Computed values

Task: estimate the r2SCAN+rVV10 result for Cd₂Si₂BiAs₃ [C2].
Answer: volume 25.7 Å³ per atom

Task: estimate the PET-MAD-S 1.6 (machine-learned potential) result for Rb₂ThAu₂Te₄ [C2/m].
Answer: bulk modulus 18 GPa